Computed values

When a Se-on-S substitution (Se_S) in Rh3Bi2S2 in I2_13 (1 in 8) is calculated with optB88-vdW, the density of states within about 0.4 eV of the Fermi level is 0.502 states/eV per atom.
When MgY2Sn9 in P4/mmm is calculated with BEEF-vdW, the density of states within about 0.4 eV of the Fermi level is 0.497 states/eV per atom.
We ran r²SCAN+SOC on the CaIr2RhAl4 (10-10) surface in R-3m (6.1 Å film) and found that its density of states within about 0.2 eV of the Fermi level is 0.381 states/eV per atom.
When a neutral Sr self-interstitial (Sr_i) in ordered Ba0.5Sr0.5Al2O4 in P-31m (42-atom cell) is calculated with rev-vdW-DF2, the calculated widest gap near the Fermi level is 4.123 eV and the calculated gap between filled and empty levels is 0.397 eV.
We ran DFT-PBEsol on CoRuNi4Cu6 in Cm and found that its density of states within about 0.4 eV of the Fermi level is 1.046 states/eV per atom, its spin polarisation near the Fermi level is -19.26 %, its largest spin moment on one atom is 1.286 μB and its energy of mixing from RuNi2Cu3 and CoNi2Cu3 in the Pm structure is 7.400 meV/atom.
When the Cs2NaVO4 (010) surface in P2_1/m (12.3 Å film) is calculated with DFT-r2SCAN, the electron affinity is 1.2 eV.
When a neutral Hf-on-Nb antisite in HfTa4Nb2C7 in P-1 (28-atom cell) is calculated with DFT-HSE06, the density of states within about 0.4 eV of the Fermi level is 0.236 states/eV per atom.
When MoCo8 in I4/mmm is calculated with DFT-r2SCAN (remark: doubtful), the formation energy is 0.1 eV/atom.